Formula & Symmetry & Case & Theory & Remark & Result \\
\hline
LiNi2Si & - & (110) film, about 10 Å thick & PBEsol & - & WF 4.11 eV \\
Li$_{2}$TlAsS$_{4}$ & No. 121 & Hg-on-Li substitution, 1 out of 8 & HSE06 & - & calculated largest energy gap near the Fermi level 1.576 eV; calculated E$_{LUMO}$ − E$_{HOMO}$ 0.000 eV \\
NbGe$_{2}$ & No. 153 & Mo-on-Nb substitution, 1 out of 9 & PET-OMat-S (machine-learned potential) & - & substitution energy 0.79 eV \\
Rb$_{2}$BaCd$_{2}$Se$_{2}$S$_{2}$ & No. 8 & - & PBEsol & doubtful & m$_{h}$* (harmonic average over directions) 0.973 m_e \\